According to r²SCAN, an O atom (bonded to 2 In and 1 Zn; 2.38 Å from the defect) at an O vacancy (charge +2; the missing O was bonded to 1 Ga and 3 Zn; nearest metals Zn at 2.4 Å, Zn at 2.5 Å, Zn at 2.6 Å, Ga at 2.7 Å and In at 3.1 Å) in amorphous mixed oxide of indium, gallium and zinc in the atomic proportions 3:2:1 (remark: such values missed their lab check; a learned potential made the glass) has an oxygen-17 quadrupolar coupling C_Q of 5.24 MHz and an EFG tensor asymmetry of 0.30.
According to HSE06, O-vacancy defect in an a-In-Sn-O film composition of In:Sn = 1:1 (atomic) (average over 3 sites with 2 In + 2 Sn around the O site, E_F at the CBM, relative to ½O₂) (remark: a learned potential made the glass; not checked against measurements) has an E^f (q = +2) of 2.47 eV.
According to HSE06, missing O atom with N added, near the boundary of amorphous HfO₂ on amorphous InGa₃Zn₂O₈ (0.1 angstroms inside the HfO₂ (amorphous) from interface 2) (remark: one site in one model; the passivant doesn't stay bonded at the defect; the defect moves or rebonds away from this site; includes a wider rearrangement of the stack; its depth differs with its charge; this method missed its lab check) has a trap energy E_T − E_V for the +5/+4 transition, with respect to the a-InGa₃Zn₂O₈ valence band of 1.29 eV.
At the HSE06 on r2SCAN geometries level, an O atom (bonded to 2 In and 1 Ga; 2.70 Å from the defect) at an O vacancy holding one H (charge +1; as H on metal; the missing O was bonded to 1 In and 2 Ga; nearest metals Ga at 1.9 Å, In at 2.3 Å, Ga at 2.8 Å, In at 3.5 Å and In at 3.6 Å) in amorphous oxide of In and Ga in the atomic ratio 1:1 (remark: such values missed their lab check; a learned potential made the glass) shows an oxygen-17 quadrupolar coupling C_Q of 6.07 MHz.
According to RPBE on rescaled r2SCAN geometries, interstitial S in Ti2N (space group P42/mnm) (most stable site, S takes a site of N and pushes that atom out, S next to 6 Ti, host N displaced off the lattice sites, S taken from H2S with release of H2) (remark: not checked against measurements; the lowest interstitial has a host atom off its site, which may take a high barrier to reach; in the undisturbed crystal it would dissolve less, bind to vacancies more strongly and perhaps move faster) has a heat of solution without zero-point correction of 0.48 eV and an energy of dissolution (r2SCAN ZPVE included) of 0.43 eV.
At the RPBE//r2SCAN+rVV10 level, the etch step (*Ge)GeF3 + H(g) → *Ge• + GeHF3(g) (H• breaking the last Ge-Ge back bond; once the site has reacted with 2 F2) on Si0.5Ge0.5(100)-(2×1), with one F on each dimer atom (1.22 nm² cell) (remark: r2SCAN+rVV10 missed its lab check on barriers; its electronic state is in doubt; no saddle was found; one random arrangement of the alloy; semilocal DFT tends to lower or remove radicals' barriers) shows an overall barrier including desorption (largest rise from any state to a later one) of 0.00 eV.
According to HSE06 on r2SCAN geometries, an O atom (bonded to 2 In and 2 Ga; 2.75 Å from the defect) at an O vacancy (charge 0; the missing O was bonded to 1 In and 3 Ga; nearest metals Ga at 1.5 Å, Ga at 2.0 Å, Ga at 2.4 Å, In at 2.5 Å and Ga at 3.2 Å) in amorphous mixed oxide of indium, gallium and zinc in the atomic proportions 1:4:1 (remark: such values missed their lab check; a learned potential made the glass; the sign means little, as η is near 1) has an oxygen-17 quadrupolar coupling C_Q of -3.43 MHz.
According to r2SCAN+rVV10, the reaction Si-OH + H2S → Si-SH + H2O of one molecule with one Si-OH bond in a-SiO₂ with OH:Si = 1:6 (Si₃₆O₇₅H₆ cell) (at one 1.62 Å bond picked for a low product, with the attacked Si bonded to 4 O, and the leaving O to 1 H and 1 Si at an angle of 118° to the bond, with the molecule beside it, before it reacts) (remark: the glass is a bond-switching model) has a separation between the Si under attack and the departing O of 1.61 Å, a distance of the molecule's sulfur atom from the attacked silicon atom of 4.70 Å, a distance between the S of the molecule and the transferred H of 1.35 Å and a distance of the transferred hydrogen atom from the leaving oxygen atom of 3.03 Å.
According to HSE06, N on C's site next to P on C's site in 4H-SiC (space group P63mc) (in its lowest form at each charge) (remark: not checked against measurements) has a defect relaxation volume for q = 0 of 10.5 Å^3, a strain derivative of the formation energy in charge state 0 under tensile biaxial strain in the (001) plane of -307 meV/%, a strain derivative of the defect formation energy for uniaxial stress along [100] (tensile strain positive), charge state 0, minimum over defect orientations of -138 meV/% and a dE_f/dε for uniaxial stress ∥ [100] (ε > 0 in tension, q = 0, max. over orientations) of -88 meV/%.
At the HSE06 level, the complex formed by B at the Si position and a N monovacancy in β-trisilicon tetranitride (space group P6₃/m, #176) (N site type: 3 × Si at mean 1.73 Å, spin polarization 1 μB at q = -1 and 0 μB at q = -2) (remark: one charge is never the lowest (negative U); the pair isn't bound at some charges) shows a (−2/−1) CTL above the VBM of 4.51 eV and a (−2/−1) CTL below the CBM of 1.26 eV.
According to r²SCAN, Al-site P in the Σ5 (210)/[001] symmetric tilt GB of RuAl with the CsCl structure (solute coverage of 0.84 nm⁻²) has a d_min(P-Ru) of 2.31 Å, a d_min(P-Al) of 2.66 Å and an extra boundary-normal displacement of the grains compared with the clean boundary (positive = expansion) of -0.02 Å.
At the HSE06 level, the complex formed by Al at the Hf position and La at the Hf position in baddeleyite-type hafnium(IV) oxide (charge -1, spin 1/2, about C1 symmetry, nucleus: Hf with 7 O at 2.02 to 2.32 Å, 2.13 Å from the atom with the most spin) (remark: this charge is never the stable one; the isotropic part lacks core polarization) shows a ¹⁷⁷Hf Fermi contact hyperfine interaction of -23.6 MHz and a ¹⁷⁷Hf anisotropic hyperfine parameter b (A∥ = a + 2b) of -0.72 MHz.
At the transition-state theory on RPBE with r2SCAN+rVV10's prefactor level, an isolated W adatom on Al(111) with 25% Ru in the top layer (remark: not checked against measurements; the search for paths was incomplete; a lower route may have been missed; a lower site may have been missed; the adatom is metastable, as it's lower once it enters or rearranges the surface; a saddle lies slightly off the traced path; the adatom is partly embedded, or the surface buckles under it; probably depends on the cell's size; functionals disagree on its spin; the added element's arrangement is assumed; the prefactor is assumed, and may be tenfold off) shows an atomic exchange rate per path, adatom with surface atom, at 25 °C of 1.4e+11 s⁻¹ and an atomic exchange rate per path, adatom with surface atom, at 100 °C of 2.9e+11 s⁻¹.
According to HSE06 on r2SCAN geometries, a Ga atom (bonded to 5 O; 3.97 Å from the defect) at an O vacancy (charge 0; the missing O was bonded to 2 In and 2 Ga; nearest metals Ga at 1.6 Å, In at 2.0 Å, In at 2.2 Å, Ga at 2.2 Å and Zn at 3.5 Å) in amorphous In-Ga-Zn oxide (In:Ga:Zn = 2:3:1) (remark: such values missed their lab check; a learned potential made the glass) has a ⁷¹Ga quadrupolar coupling constant C_Q of 18.3 MHz.
At the PBEsol level, BAs (space group F-43m) (in tension along [210], other stresses relaxed) (remark: not checked against measurements) shows a critical engineering strain ε_c at peak tensile stress of 22.5 %.
According to RPBE, off-center O on Si's site in ZrSi2 (space group Cmcm) (the 4c Si site whose nearest neighbor is Si at 2.39 Å) (remark: not checked against measurements) has a relative formation energy of O (most stable site = 0) under extreme Si-rich conditions, at which a native defect forms at no energy cost of 1.10 eV.
At the LAK with a full core hole on r2SCAN geometries level, an O atom (neighbours Zn at 1.90 Å (which has 5 O), Zn at 1.90 Å (4 O), Zn at 1.94 Å (4 O)) in amorphous mixed oxide of indium, gallium and zinc in the atomic proportions 1:1:4 (quenched structure 5, no defects, broadening of 1 eV, energy axis shifted so the ZnO peak matches experiment) (remark: such values missed their lab check; a learned potential made the glass) shows an O K-edge XANES onset energy at σ = 0.25 Mb of 531.58 eV, a center of mass of the O K-edge XAS spectrum between 528 and 548 eV of 538.63 eV, an energy of the 1st of 3 peaks in the oxygen K-edge X-ray absorption spectrum of 533.6 eV, an energy position of oxygen K-edge XANES peak 2 of 3 of 541.3 eV and an O K-edge absorption peak energy (3rd of 3 peaks) of 543.0 eV.
According to r2SCAN+rVV10, one triplet O2 molecule in MgAl₂O₄ with an amorphous structure (min.-energy site, 1 cell, d(center–nearest atom) = 2.29 Å in pristine glass, min. contact d(O···Mg) = 2.24 Å) (remark: not checked against measurements; a learned potential made the glass; bonds of the glass change; the search can miss sites where the gas takes an electron or reacts) has an E_sol (vs. free gas, < 0 if bound) of 0.27 eV and a zero-point energy correction to the solution energy of 0.05 eV.
At the r2SCAN-D4//ωB97X-D3(BJ) level, the gas-phase oxidative addition RhCp(CO) + SiHCl3 → RhH(SiCl3)Cp(CO) (remark: the same calculation in ωB97M-V missed its lab check on transition metals' reaction enthalpies) shows an enthalpy change of the reaction at 298 K of -249.2 kJ mol⁻¹.
At the r²SCAN level, the O–vacancy pair in diamond (carbon) (most stable geometry for each charge state) shows a defect relaxation volume for q = 0 of 0.6 Å^3, a strain derivative of the formation energy in charge state 0 under tensile biaxial strain in the (001) plane of -33 meV/%, a strain derivative of the defect formation energy for uniaxial stress along [110] (tensile strain positive), charge state 0, minimum over defect orientations of -38 meV/% and a dE_f/dε for uniaxial stress ∥ [110] (ε > 0 in tension, q = 0, max. over orientations) of 6 meV/%.
According to HSE06 ΔSCF on r2SCAN+rVV10 geometries, a surface Ga atom (bonded to 3 As, and to C of the adsorbate; 0.3 Å below the adsorbate-free surface's top heavy atom) beside intact adsorbed Pt(MeCp)Me3 on clean GaAs(110) surface (adsorbate coverage of 0.74 per nm²) (remark: its lab check passed, but had no case like this; partly dissociated, with a bond stretched by over 18%; its calibration, in a metal, may not carry over) has a Ga 2p3/2 core-level binding energy (CLBE, from the surface's pre-adsorption vacuum level, aligned to one measured peak) of 1121.56 eV.
At the r2SCAN on an unrelaxed geometry taken from a crystal level, gaseous Pd(C11H5F6N2)(hfac) (C11H5F6N2 has SMILES FC(F)(F)c1cc(C(F)(F)F)c(-c2ccccn2)[n-]1) (from the solid, SG P1̄, 8 formula units in the primitive cell) shows a S = 1 − S = 0 energy difference of 252 kJ mol⁻¹.
According to harmonic transition-state theory on rev-vdW-DF2, SiH₂OCH(CH₃)₂* → CH₃CH(CH₃)O* + SiH₂* on Si/Ti-terminated Ti₅Si₃(0001) (remark: this method missed its lab check on barriers; the program warned about an electronic state; the barrier may be too low, as DFT didn't follow the whole path) has a log10 of the forward rate constant in s⁻¹ at 200 °C of 8.4, a log10 of the forward rate constant in s⁻¹ at 300 °C of 9.2, a log10 of the forward rate constant in s⁻¹ at 400 °C of 9.9 and a log10 of the reverse rate constant in s⁻¹ at 300 °C, per site at unit coverages of 0.9.
According to CCSD(T)//ωB97X-D3(BJ), the gas-phase dissociative ionization e⁻ + AlCl2(Me-amd) → AlCl(Me-amd) + Cl⁺ + 2 e⁻ (Me-amd: N,N'-dimethylacetamidinato) (remark: not checked against measurements) has a 0 K thermochemical threshold energy of 18.25 eV.
According to transition-state theory on rev-vdW-DF2//r2SCAN+rVV10, the ligand transfer F* + AlCl(CH3)2 → Cl* + AlF(CH3)2, which hands Cl to a top Zr atom (originally bonded to 6 F) on amorphous ZrF4 (1.39 nm² cell) (remark: r2SCAN+rVV10 missed its lab check on barriers; a higher saddle may lie on the way; a lower path may exist; one site of one small amorphous model; the products lie above the transition state) has a log10(k/s⁻¹) from the adsorbed state at 150 °C of 8.6, a log10(k/s⁻¹) from the adsorbed state at 250 °C of 9.6 and a log10(k/s⁻¹) from the adsorbed state at 350 °C of 10.3.
At the HSE06 level, the complex formed by substitutional Ge and substitutional Zn in c-elemental silicon (total magnetic moment 2 μB for q = 0 and 1 μB for q = -1) (remark: the spin is unsure; from an extrapolated curve; such values missed their lab check) shows a ΔE_rel at q = 0, initial geometry q = -1 of 0.11 eV and a S_HR in charge state 0, from the geometry of charge state -1 of 5.0.
According to transition-state theory with Eckart tunneling on PW6B95-D3(BJ)//ωB97X-D3(BJ), the oxidative addition reaction Mo(CO)₅ + HBr → MoHBr(CO)₅ in the gas phase (remark: the same calculation in ωB97M-V missed its lab check on rates; part of the path wasn't followed, so the barrier may be higher; overstated, as the saddle lies below the reactants; may be far slower at low pressure) has a base-10 logarithm of the limiting high-pressure rate constant k_∞ in cm³ molecule⁻¹ s⁻¹ at 100 °C of -9.6, a base-10 logarithm of the limiting high-pressure rate constant k_∞ in cm³ molecule⁻¹ s⁻¹ at 200 °C of -9.9, a base-10 logarithm of the limiting high-pressure rate constant k_∞ in cm³ molecule⁻¹ s⁻¹ at 300 °C of -10.3 and a base-10 logarithm of the limiting high-pressure rate constant k_∞ in cm³ molecule⁻¹ s⁻¹ at 400 °C of -10.6.
According to HSE06, interstitial hydrogen near the interfaces of Si₃N₄ with the two polar faces of GaN (in GaN, 4.9 Å from interface 2 on its N face (0001̄) facing Si₃N₄, relaxed with 1 N bond(s) at charge +1 and 3 Ga bond(s) at charge -1) (remark: one site in one model; one charge is only metastable; this method missed its lab check) has a +1/0 CTL relative to the GaN VBM of 4.46 eV, an E_C − E_t (+1/0, GaN) of -1.25 eV, a trap energy E_T − E_V for the +1/0 transition, with respect to the a-Si₃N₄ valence band of 4.21 eV, a conduction band minimum of amorphous Si₃N₄ minus the (+1/0) charge transition level of 0.24 eV, a +1/-1 CTL relative to the GaN VBM of 3.23 eV and an E_C − E_t (+1/-1, GaN) of -0.02 eV.
According to RPBE//rev-vdW-DF2, the reaction Si2H6* → 2 SiH3* on Ru(0001) precovered with 1.9 acac per nm² (1.59 nm² cell, acac: acetylacetonate) (remark: not checked against measurements; an adsorbate has partly split; it may split as it lands; a bond is so stretched that an adsorbate may be little more than its pieces) has a reaction energy for separately adsorbed reactants and products of 0.04 eV.
At the harmonic transition-state theory on RPBE//rev-vdW-DF2 level, the step Mo((CH₃)₃CN)2(N(CH₃)₂)2* ⟶ Mo((CH₃)₃CN)2(CH₃NCH₂)(N(CH₃)₂)* + H* over Mo(321) bearing 5.4 × 10¹⁴ CO cm⁻² (simulation cell of 1.67 nm² in the surface plane) (remark: the barrier may be far too high, as the path may not begin at the reactant's lowest pose; may be too fast, as any rise to the separated fragments isn't counted; the reactant is unbound in this method, so this means little) shows a log10 of the forward rate constant in s⁻¹ at 200 °C of 0.6, a log10 of the forward rate constant in s⁻¹ at 300 °C of 2.6 and a log10 of the forward rate constant in s⁻¹ at 400 °C of 4.0.
At the r²SCAN level, one additional N atom incorporated in an amorphous Ta₅₀C₂₅N₂₅ matrix (one cell, highest-energy saddle of the lowest-barrier percolating path, nearby atoms: C 1.48 Å, Ta 2.06 Å, Ta 2.06 Å, Ta 2.09 Å, ZPE omitted) (remark: not checked against measurements; a cell of the glass isn't fully settled; the settled glass's own saddles weren't calculated, which makes the barrier unsure; a most stable site has a host atom moved to another place, and a lower one may have been missed; exchange with the host's own atoms wasn't searched, and may be easier; for H in metallic glasses such barriers are mostly above the measured ones; a learned potential made the glass) shows an activation barrier for diffusion of 3.50 eV.
According to transition-state theory on RPBE, an Ir adatom on bare ZrN(100) (remark: the same calculation in r2SCAN+rVV10 missed its lab check on barriers; the program warned about an electronic state; the prefactor is assumed, and may be tenfold off) has a site-to-site jump frequency per path along the easiest direction at 25 °C of 350 s⁻¹, a site-to-site jump frequency per path along the easiest direction at 100 °C of 51000 s⁻¹, a site-to-site jump frequency per path along the easiest direction at 250 °C of 1.6e+07 s⁻¹ and a site-to-site jump frequency per path along the easiest direction at 400 °C of 4.1e+08 s⁻¹.